DFT results

LaF3(0001), reaction La* + 3 F* + 3 H(Me2amd)(g) → La vacancy + La(Me2amd)3(g) + 3 HF(g) (Me2amd = N,N'-dimethylacetamidinate) at a top La atom (originally bonded to 9 F), 1.33 nm² cell
functional: RPBE//r2SCAN+rVV10
remark: r2SCAN+rVV10 missed its lab check on which materials etch
overall reaction energy per atom removed: 5.39 eV

first intermediate in the aqueous cleavage of the Si-O bond of Si(OH)3-OH by HF2⁻, 3 further explicit waters, etchant at 1 mol/L, associative path; at this point: adduct
functional: ωB97M-V/SMD//B3LYP-D4
Wiberg bond index of the Si–O bond to the leaving group: 0.54
IAO-derived charge of the silicon center: 1.91 e
IAO-derived partial atomic charge on the O being displaced: -0.85 e
WBI of the newly formed Si–F bond: 0.47

amorphous silicon oxycarbide with 9% C and no H (modelled as Si42C10O64), reaction Si-O + HF → Si-F + H-O of one molecule with one Si-O bond, at one 1.68 Å bond picked for a low product, with the attacked Si bonded to 3 O and 1 C, and the leaving O to 2 Si at an angle of 125° to the bond
functional: rev-vdW-DF2 on r2SCAN+rVV10 geometries
remark: barely checked against measurements; the glass is a bond-switching model; probably about 0.2 eV too low, to judge by coupled cluster on molecules
transition-state energy relative to the gas-phase molecule and pristine glass: 0.10 eV
activation energy Ea from the lowest-energy pre-reaction state at the bond: 0.48 eV

amorphous HfO₂ surface with an OH density of 6.7 nm⁻², reaction C3H9OSi* + H2O → C3H10OSi + OH* at a full inhibitor layer of (diethylamino)trimethylsilane (bound by SiMe3(NEt2) + H* → SiC3H9* + C4H11N; 2.5 per nm²), cell footprint 1.19 nm², gas pressure set to 10 Pa
functional: transition-state theory on HSE06-D3(BJ)//r2SCAN+rVV10
remark: r2SCAN+rVV10 missed its lab check on layers' densities and losses; one patch of a glass that a learned potential made
Arrhenius activation energy of the surface reaction starting from the adsorbed state at 250 °C: 0.83 eV
log10(k/s⁻¹) from the adsorbed state at 250 °C: 4.0
log10 kr (reverse reaction, kr in s⁻¹) at 250 °C: 12.3
log10 of the reactive uptake coefficient at 250 °C: -5.3

free-standing α-Al₂O₃(101̄0) slab (corundum, R3̄c) with 12 cation layers, indexed in a 4.8 × 4.8 × 13.0 Å basis, double-sided HCl adsorption, 3 per side per 62 Å² cell
functional: r2SCAN+rVV10
remark: not checked against measurements
ECoN in cation layer 1 from the surface (mean of both sides): 4.5
ECoN in cation layer 2 from the surface (mean of both sides): 5.7
ECoN in cation layer 3 from the surface (mean of both sides): 5.8
ECoN in cation layer 4 from the surface (mean of both sides): 5.8
ECoN in cation layer 5 from the surface (mean of both sides): 5.8
ECoN in cation layer 6 from the surface (mean of both sides): 5.8

zinc-blende gallium(III) phosphide in #216, gallium–phosphorus divacancy, charge -3, spin 1/2, about Cs symmetry, nucleus: Ga with 4 P at 2.35 to 2.37 Å, 3.98 Å from the atom with the most spin
functional: HSE06
remark: the isotropic part lacks core polarization
⁶⁹Ga principal hyperfine coupling constant (smallest in magnitude): 119 MHz
middle principal value of A(⁶⁹Ga) by magnitude: 121 MHz
principal value of A(⁶⁹Ga) with the greatest magnitude: 137 MHz

rutile SnO2 in P42/mnm, N on O's site next to Ta on Sn's site, charge 0, atom: Sn with 1 N at 2.06 Å and 5 O at 2.06 to 2.09 Å, 2.1 Å from the defect
functional: PBEsol ΔSCF on r2SCAN geometries
remark: such values missed their lab check, which had only other elements
ΔBE(Sn 3d) vs. defect-free bulk: -0.26 eV

amorphous gallium-zinc oxide (5:1 Ga:Zn), O atom (bonded to 2 Ga and 1 Zn; to 3 Ga without the defect; 3.89 Å from the defect) at interstitial H (charge +1; as a hydroxyl; nearest metals Ga at 2.5 Å, Ga at 2.5 Å, Zn at 2.5 Å, Zn at 2.5 Å and Ga at 2.6 Å)
functional: r2SCAN
remark: not checked against measurements; a learned potential made the glass; includes a lasting rearrangement of the glass; without the cell's charged background, about 0.2 eV higher per unit of positive charge; with the core hole its sign may differ
O 1s binding energy shift in the initial-state approximation, relative to the O mean in the pristine film: -0.32 eV
defect-induced initial-state shift in the O 1s binding energy of the same atom: 0.06 eV